DFT results

r2SCAN meta-GGA run on Ga1 Mg3 N1 (Pm-3m) finished: formation enthalpy = -0.46 eV atom⁻¹
r2SCAN meta-GGA run on Mg4RhPt (I422) finished: formation enthalpy = -0.58 eV atom⁻¹
r2SCAN+rVV10 run on Ag1 Sb3 (R-3m) finished: formation enthalpy = 0.11 eV atom⁻¹
r2SCAN meta-GGA run on C8 F18 Li18 Mn4 Ni3 O24 Zn1 (P3) finished: formation enthalpy = -2.31 eV atom⁻¹